## amorphous-phase InGaZnO₄, O atom (bonded to 1 In, 1 Ga and 2 Zn; 3.21 Å from the defect) at an O vacancy (charge 0; the missing O was bonded to 2 Ga and 2 Zn; nearest metals Ga at 1.4 Å, Zn at 1.6 Å, Zn at 2.3 Å, Ga at 2.4 Å and Zn at 3.5 Å)
DFT (r2SCAN) results
remark: not checked against measurements; a learned potential made the glass; with the core hole its sign may differ
initial-state O 1s binding-energy shift (relative to its element's mean in the defect-free film): 0.35 eV
initial-state O 1s binding-energy shift (relative to the same atom without the defect): -0.23 eV